Calculated properties

* 1T-SnS₂ (monolayer, free-standing), defect: Na adatom: HSE06 hybrid DFT (remark: depends on the cell's size; not checked against measurements) binding energy of the free neutral atom to the sheet (positive if bound) 2.11 eV
* 6-atom Ru cluster on the bare m-HfO₂(1̄11) surface, lowest-energy flat-lying configuration: r²SCAN+rVV10 shortest Ru-Ru distance in the cluster 2.24 angstrom, minimum distance to surface O atoms 2.00 angstrom, q_B(cluster) 0.27 e, cluster net spin magnetic moment from Hirshfeld analysis 0.1 Bohr magnetons, cluster–substrate binding energy excluding the relaxation of the detached cluster (positive = bound) 8.11 eV
* gas-phase reaction BMe2(nBu) → BHMe2 + C4H8, C4H8: 1-butene: PBE0-D3(BJ) (remark: not checked against measurements) molar enthalpy of reaction, Δ_rH_m, at 298 K 140.2 kJ mol⁻¹, reaction entropy at a temperature of 298 K and a pressure of 1 bar 162 J/(mol K)
* (Ga,Sc):ZrO₂, tetragonal P42/nmc, 6.25% Ga plus 6.25% Sc cation-site substitution with compensating vacancies on 3.12% of O sites, fully relaxed Zr₂₈Ga₂Sc₂O₆₂ supercell, one special quasi-random structure: HSE06 on r²SCAN+rVV10 geometries (remark: the same calculation in r2SCAN+rVV10 missed its lab check; the polar phase is strongly distorted) E − E_Pca2_1 -21.8 meV per formula unit
* C-type scandium oxide, B_Sc defect, substituting at Wyckoff site 24d with 6 O around it at a mean 2.12 Å, best-case growth environment for doping, B and Sc chemical potentials -0.15 and -3.1 eV versus their elemental reservoirs: r²SCAN with HSE06 band edges (remark: not checked against measurements) defect formation enthalpy with the Fermi energy at midgap 2.25 eV
* Ge grain boundary diffusion along the Σ9 (221)[11̄0] symmetric tilt boundary in fcc Cu: DFT (PBEsol) (remark: the same calculation in r2SCAN missed its lab check) substitutional Ge energy relative to the most stable Ge site there 0.00 eV, ΔE(Ge_Cu–V_Cu) vs. the lowest-energy Ge configuration there 0.57 eV, ΔE_int for Ge (interstitial or interstitialcy, relative to the most stable Ge state there) 0.97 eV
* (2̄01)-oriented freestanding β-Ga₂O₃ (C2/m) film 6 cation layers thick, planes indexed in a 12.2 × 3.0 × 5.8 Å lattice, (2×1) surface mesh, loading of 4 HF/45 Å² on each face: r²SCAN+rVV10 (remark: not checked against measurements) cation interlayer distance d_1,2, counted from the surface and averaged over the two sides of the slab 2.050 angstrom, cation interlayer distance d_2,3, counted from the surface and averaged over the two sides of the slab 2.803 angstrom, cation interlayer distance d_3,4, counted from the surface and averaged over the two sides of the slab 1.855 angstrom
* gas-phase dissociative ionization e⁻ + Si(SiMe3)F3 → Si(SiMe3)F2 + F⁺ + 2 e⁻: PBE0-D3(BJ)//ωB97X-D3(BJ) (remark: not checked against measurements) thermochemical threshold at 0 K 24.01 eV
* baddeleyite (zirconia), Mo_Zr defect, M_tot = 1 μ_B at q = +1, M_tot = 2 μ_B at q = 0: r2SCAN meta-GGA (remark: such values missed their lab check) PL band width W(0 K) for electron capture by the +1 state 0.55 eV
* amorphous Al2O3 with 7.2 OH per nm², reaction [C5H7O2]* + AlMe2(OiPr) → Me* + [C5H7O2]AlMe(OiPr)* (AlMe2(OiPr) = isopropoxodimethylaluminium) at a full inhibitor layer of acetylacetone (enol) (bound by Hacac + OH* → C5H7O2* + H2O; 3.6 per nm²), less one molecule per cell,, 1.11 nm² cell, gas at 10 Pa: transition-state theory on HSE06-D3(BJ)//r²SCAN+rVV10 (remark: not checked against measurements; a higher saddle may lie on the way; one patch of a glass that a learned potential made; the slab has a lower form; with estimated vibrations) log10 k_fwd (k_fwd in s⁻¹, adsorbed reactant) at 250 °C -0.2
* orthorhombic ScPdGa (space group Pnma, no. 62), r²SCAN geometry, b < a < c setting: HSE06 + Boltzmann transport with a constant mean free path (remark: the same calculation in r2SCAN missed its lab check; so anisotropic that a polycrystal's value can lie far from the mean) single-band carrier concentration at 295 K from the absolute value of the mean R_H 6.99 ×10²² cm⁻³, Hall mobility per nm of mean free path at 295 K 0.664 cm²/Vs
* unsupported (110) thin film of fluorite-structured CeO₂ (Fm-3m) with 8 cation layers, with 1 adsorbed NH₃ per face in a 42 Å² surface unit cell: r²SCAN+rVV10 (remark: not checked against measurements) tensile (+) or compressive (−) surface stress along the cell's 5.43 Å axis -0.31 N/m, surface stress perpendicular to the 5.43 Å cell edge (tensile positive) 3.10 N/m, absolute off-diagonal component of the surface stress tensor, with one axis along the 5.43 Å cell edge 0.01 N/m
* Si(110) covered with hydrogen except at the reacting site, cell's unreacted Si-H bonds (8, held in place) around the step Si2H6(g) → SiH3* + SiH3* (at two bonded surface atoms (bare Ge and bare Ge)), 1.3 nm² surface cell: PBEsol Born charges (remark: not checked against measurements; the product may have lower forms; rough, from few k-points) summed IR stretch intensity (after the step, E ⊥ surface) 41 km/mol
* 4H-SiC (space group P63mc), P on Si's site next to interstitial O, 4H polytype, charge +1, C1 symmetry, local vibrational mode: the 3rd highest of 3 found about its light atoms, mostly of atoms other than the defect's O and P, in a phonon gap: r2SCAN meta-GGA (remark: its lab check passed, but had no case like this; the defect has a further local mode, which wasn't calculated) harmonic vibrational frequency 702 1/cm
* rhombohedral indium gallium zinc oxide (space group R3m, no. 160), P_Zn defect, μ_i = μ_i(pure element) for every species: HSE06 hybrid DFT (remark: not checked against measurements) defect formation enthalpy with the Fermi energy at midgap -4.30 eV, lowest-formation-energy charge state at midgap 3 e, charge-state +3 formation energy (E_F at the VB maximum) -8.85 eV
* a-InGaZnO (In:Ga:Zn = 4:1:1), O atom (bonded to 2 In and 2 Zn; 3.11 Å from the defect) at an O vacancy (charge +2; the missing O was bonded to 1 In, 1 Ga and 2 Zn; nearest metals In at 2.3 Å, Zn at 2.4 Å, Zn at 2.5 Å, Ga at 3.1 Å and Zn at 3.2 Å): LAK on r²SCAN geometries (remark: such values missed their lab check; a learned potential made the glass; includes a lasting rearrangement of the glass) NQCC C_Q for ¹⁷O -1.65 MHz